Calculations on TaCrN2 [P3m1, #156] with MACE-MPA-0 (machine-learned potential) yield a cell volume per atom of 11.0 Å³/atom.
Calculations on 2H-tin disulfide with PBE+D3(BJ) yield a lowest zone-centre optic mode frequency (negative when imaginary) of 200.6 1/cm and a relative permittivity ε_r (electronic contribution, averaged over directions) of 8.438. Experimentally, SnS2 (P-3m1) has an electronic permittivity of 7.6 (in the basal plane, infrared reflectivity).